| crystal | symmetry | functional | remark | net magnetic moment μ [μB per atom] |
|---|---|---|---|---|
| B4 Cd1 Nb1 Zr2 | P6̄m2 | r²SCAN | - | 0.0 |
| Co1 N4 Sc6 | I4/mmm | r²SCAN | the magnetic order is undecided | 0.0 |